Crystal & Space group & Case & Theory & Remark & Result \\
\hline
θ-TaN(0001), with a full layer of NH in the places of the next N & - & reaction N-H* + Ta(NtBu)(NEtMe)3 → N-Ta(NtBu)(NEtMe)2* + HNEtMe (first ligand exchange), 0.89 nm² cell & r2SCAN+rVV10 & crowded by its periodic images; its electronic state is in doubt & TS distance between the H and N atoms that become bonded 1.40 Å; TS distance between the Ta and N atoms that become bonded 2.26 Å; R(N-H) in the transition-state geometry, bond broken 1.17 Å; R(Ta-N) in the transition-state geometry, bond broken 2.27 Å; lower bound on the magnitude of the imaginary frequency at the transition state 251 cm^-1 \\
V-substituted ZnO (P63mc, Zn-site dopant fraction 6.25%, dopant concentration 2.6×10²¹ cm⁻³) & - & periodic array of neutral dopants, at the undoped r2SCAN lattice, no spin-orbit coupling & HSE06 on r2SCAN geometries & not checked against measurements & energy of the lowest majority-spin VBM-derived level relative to the undoped VBM -0.646 eV; spectral weight of the lowest majority-spin VBM-derived level 8 %; energy of the second-lowest majority-spin VBM-derived level relative to the undoped VBM -0.054 eV; 2nd-lowest E$_v$ sublevel spectral weight (majority spin) 73 %; ΔE of the third-lowest VBM-derived level on doping, majority spin 5.215 eV; spectral weight of the third-lowest component of the split valence band edge, spin majority 8 % \\
($\bar{1}$11)-oriented monoclinic HfO$_2$ after surface hydroxylation (2.3 × 10¹⁴ terminal and 2.3 × 10¹⁴ bridging OH groups/cm²) & - & O atom (in Br2HHfO; bonded to H and Hf, and to Hf of the surface) of the adsorbed product of the step O-HfBr3* + H2O → O-HfBr2(OH)* + HBr (earlier: HfBr4 binds at O-H and loses Br as HBr), coverage 0.76 per nm² & r2SCAN+rVV10 & the product may have lower forms & length of the O–H bond 0.96 Å; length of the O–Hf bond 2.03 Å; O(adsorbate)-Hf(surface) bond distance 2.17 Å; vertical position with respect to the top non-H surface atom prior to adsorption 0.6 Å \\
pristine Mo(110) & - & band of the up-and-down vibration of H bonded to three Mo (mixed with the in-plane vibration of H bonded to three Mo; one mode per cell) at the reacting site after the step Me* → CH2* + H* (earlier: Me is adsorbed alone), 1.1 nm² cell & rev-vdW-DF2 & such values missed their lab check in r2SCAN+rVV10; the product may have lower forms & band position (harmonic approximation) 1205 cm^-1 \\
Ni & #225 & [11$\bar{2}$]-oriented open step edge on the (111) face, unreconstructed, one layer high, from the vicinal (354) surface with terraces 9.8 Å wide & RPBE on rescaled PBEsol geometries & the same calculation in r2SCAN+rVV10 missed its lab check & formation energy per step-edge period 689 meV; step energy per unit length 158.2 meV/Å \\
wurtzite AlN & P63mc & Si on Al's site next to a vacancy of Al, charge -1, spin 1/2, about C1 symmetry, nucleus: Si with 4 N at 1.68 to 1.81 Å, part of the defect, 5.02 Å from the atom with the most spin & HSE06 hybrid DFT & the isotropic part lacks core polarization & eigenvalue of A(²⁹Si) closest to zero -0.18 MHz; median-magnitude eigenvalue of A(²⁹Si) -0.24 MHz; ²⁹Si principal hyperfine coupling constant of largest magnitude -0.66 MHz \\
splitting of SiH$_3$N(CH$_3$)$_2$* into N(CH$_3$)$_2$* and SiH$_3$* on the silicon-terminated (10$\bar{1}$2) face of TaSi$_2$ already carrying 6.5 adsorbed iodine atoms per square nanometer & - & 1.53 nm² cell & optB88-vdW//rev-vdW-DF2 & the same calculation in rev-vdW-DF2 missed its lab check on clean surfaces' barriers; the surface itself rearranges; the layer rearranges into a higher form than its reference, and a lower one may exist; the search may have missed a lower arrangement of the layer; it binds differently on the clean surface & ΔE$_{TS}$ relative to the clean surface (gas-phase reference for both) 3.79 eV \\
tetragonal perovskite TiPbO$_3$ & - & iridium incorporated on the titanium sublattice & HSE06 hybrid DFT & - & d$_{min}$(Ir–O), q = -1 2.02 Å; off-centre displacement of the Ir atom at charge -1 0.38 Å; d$_{min}$(Ir–O), q = -3 2.01 Å; off-centre displacement of the Ir atom at charge -3 0.29 Å \\